Calculations on Zr3Te2Se in No. 63 with r2SCAN meta-GGA yield a density of 7.359 g/cm³, a mean distance to the nearest neighbour of 2.829 Å, a lattice constant a of 11.10 Å, a lattice constant b of 6.421 Å, a lattice constant c of 7.696 Å and a mean distance from Te to its 6 nearest neighbours of 2.919 Å.